Computed values

With r2SCAN meta-GGA, we obtain for NbTiSbO6 [Cc] a formation energy from the elements of -2.6 eV/atom.

With r2SCAN meta-GGA, we obtain for OsSc6Te2 [P-62m] a formation energy from the elements of -0.8 eV/atom.

With r2SCAN meta-GGA, we obtain for ThAg2F6 [P-62m] a formation energy from the elements of -3.0 eV/atom.

Calculations on PbBrF [R-3m] with r²SCAN+rVV10 yield a formation energy from the elements of -1.8 eV/atom.

Calculations on CdTiB2O6 [R-3] with r²SCAN+rVV10 yield a formation energy from the elements of -2.6 eV/atom.

Calculations on HfGeTe4 [Pmn21] with HSE06+D3 yield a formation energy from the elements of -0.5 eV/atom.

Calculations on RhPS [R3] with r2SCAN meta-GGA yield a formation energy from the elements of -0.9 eV/atom.

Calculations on Ga4ZnMo [I4/mmm] with r2SCAN meta-GGA yield a formation energy from the elements of -0.1 eV/atom.